First-principles data

| Compound | Symmetry | System | Functional | Remark | Result | observed |
|---|---|---|---|---|---|---|
| yttrium selenide fluoride (YSeF) | P$\bar{6}$m2 | - | HLE16 | - | mean electronic relative permittivity 6.035; long-wavelength refractive index (mean over directions) 2.457 | - |
| Bi$_3$Cs$_3$SeS$_5$ | Cm | - | GGA-PBEsol | doubtful | mean electronic relative permittivity 8.127; long-wavelength refractive index (mean over directions) 2.851 | - |
| MoW2N6 | C222 | at 0.5 GPa | GGA-PBEsol | doubtful | mean electronic relative permittivity 11.92; long-wavelength refractive index (mean over directions) 3.452 | - |
| Ba$_4$Tl$_3$InAs$_4$ (barium thallium indium arsenide) | Cm | - | r2SCAN+D4 | doubtful | mean electronic relative permittivity 11.70; long-wavelength refractive index (mean over directions) 3.421 | - |
| Zr$_3$PbO$_8$ (zirconium lead oxide) | I$\bar{4}$2m | - | GGA-PBEsol | - | mean electronic relative permittivity 6.176; long-wavelength refractive index (mean over directions) 2.485; birefringence (extraordinary less ordinary index) -0.164 | - |
| titania(B) | - | +1% uniaxial strain parallel to [001] | r2SCAN+D3(BJ)-ATM | - | mean electronic relative permittivity 5.521; long-wavelength refractive index (mean over directions) 2.350 | unstrained TiO2 (phase not stated): refractive index = 2.71 (average index); unstrained TiO2 (rutile, P42/mnm): electronic permittivity = 7.3 (square of refractive index) |
| Be$_4$SeO$_3$ | P$\bar{4}$3m | - | r²SCAN | - | mean electronic relative permittivity 3.871; long-wavelength refractive index (mean over directions) 1.968; birefringence (extraordinary less ordinary index) 0.000 | - |
| Al$_3$BP$_3$As | Pmm2 | -1.5% isotropic strain within the (001) plane | r²SCAN | doubtful | mean electronic relative permittivity 8.547; long-wavelength refractive index (mean over directions) 2.924 | - |
| NaYLuF$_7$ (sodium yttrium lutetium fluoride) | Amm2 | - | AK13 | - | mean electronic relative permittivity 1.918; long-wavelength refractive index (mean over directions) 1.385 | - |
| titanite-type TaAlCaO$_5$ | - | - | GGA-PBEsol | - | mean electronic relative permittivity 3.979; long-wavelength refractive index (mean over directions) 1.995 | - |
| Li2SiSe3 | Cc | on the lattice of Li2SiS3 | r2SCAN+D3(BJ)-ATM | - | mean electronic relative permittivity 5.134; long-wavelength refractive index (mean over directions) 2.266 | - |
| Sr2CaSnTe2Se2 | P2/m | +3.6% shear strain between [001] and [010] | GGA-PBEsol | - | mean electronic relative permittivity 7.944; long-wavelength refractive index (mean over directions) 2.818 | - |
| NaInS$_2$ (sodium indium sulfide) | P3m1 | - | GGA-PBEsol | - | mean electronic relative permittivity 5.520; long-wavelength refractive index (mean over directions) 2.349 | - |
| potassium dititanate (K$_2$Ti$_2$O$_5$) | C2/m | - | r2SCAN+D3(BJ) | - | mean electronic relative permittivity 3.369; long-wavelength refractive index (mean over directions) 1.835 | - |
| Zn$_3$CaSeTe$_3$ | R3m | +1.6% isotropic strain within the (0001) plane | r2SCAN+D3(BJ)-ATM | - | mean electronic relative permittivity 6.572; long-wavelength refractive index (mean over directions) 2.564 | - |
| MgCa$_2$SbAs | Cmc2$_1$ | - | GGA-PBEsol | doubtful | mean electronic relative permittivity 10.64; long-wavelength refractive index (mean over directions) 3.263 | - |